Computed values

We ran HSE on SrGe$_2$Te$_3$ [No. 164] and found that its stiffness matrix element C13 is 32.22 GPa, its stiffness matrix element C33 is 80.00 GPa, its stiffness matrix element C44 is 45.56 GPa, its Hill-averaged Poisson ratio is 0.214, its polycrystalline longitudinal sound velocity is 3.950 km/s and its transverse sound velocity v$_t$ of the polycrystalline aggregate is 2.384 km/s.
When BaPtP [P-6m2] is calculated with GGA-PBEsol, the (ρλ)_ab is 11.61 10⁻¹⁶ Ω m² and the ρ$_{0λ}$ along c is 90.55 10⁻¹⁶ Ω m².
We ran HSE12s+SOC on Hf$_2$CN [No. 141] and found that its D(E) averaged from about 0.2 eV below to about 0.2 eV above E$_F$ is 0.171 states/eV per atom.
We ran GGA-PBEsol on the zirconium oxide Zr$_2$O [No. 136] and found that its ρ$_{0λ}$ along c is 13.28 10⁻¹⁶ Ω m².